Calculated properties

r²SCAN predicts that the (001) surface of Cu2ZrSSeTe in C2/m (14.0 Å film) has an E_surf of 0.39 J m⁻².

BEEF-vdW predicts that a substitutional Sb atom in hexagonal close-packed Ru (1-in-36 replacement) has a near-Fermi-level density of states (DOS, window half-width ≈ 0.4 eV) of 0.884 states/eV per atom.

PBEsol predicts that the (10-10) surface of UPdSn in P63/mmc (8.5 Å film) has a mean NN distance of 2.782 Å, a slab thickness between the outermost nuclei of 7.150 Å and a minimum distance between any two atoms of 2.697 Å.

PET-OMAD-S (machine-learned potential) gives K2SCl6 in C2/m a wavenumber of the lowest-lying optical phonon at the Brillouin zone centre (negative if imaginary) of 16.07 1/cm.

rVV10 predicts that a neutral Ti-on-Sn antisite defect (site 1 of 2) in PtSn2TiSe8 in P1 (calculated in a cell of 24 atoms) has an average outward relaxation of the first-neighbor shell around the defect of -0.119 Å and a maximum host-atom displacement of 0.215 Å.

optB88-vdW gives a two-dimensional (2D) nanosheet of ordered W0.5Mo0.5S0.5Se1.5 in P2/m (1-layer slab) (remark: doubtful) an E_vac − E_CBM of 3.68 eV.

PBEsol gives Ga3Co4Ta (100) in I4/mmm (film thickness 10.2 Å) a computed band-gap energy of 0.00 eV.

r²SCAN predicts that a Ge atom occupying an In lattice site in In2PtY6 in P-62m (1-in-6 replacement) has a near-Fermi-level density of states (DOS, window half-width ≈ 0.4 eV) of 1.195 states/eV per atom.

HSEsol predicts that Ta2Sc4BC3 in P1 has a computed band-gap energy of 0.00 eV.

r²SCAN+SOC gives a Zr atom occupying a Ti lattice site in Bi4Ti in C2/c (1-in-6 replacement) a near-Fermi-level density of states (DOS, window half-width ≈ 0.4 eV) of 0.678 states/eV per atom.

PET-OMat-S (machine-learned potential) gives CaCu4SbAs in Cmmm a transverse elastic wave velocity in the polycrystal of 1.863 km s⁻¹ and a θ_D from elastic constants of 242.4 K.

r²SCAN gives the neutral Al vacancy (12-fold site) in Al8Ag4Y in C2/m (26-atom cell, chemical potentials of the pure elements) a ΔE_f of 0.13 eV.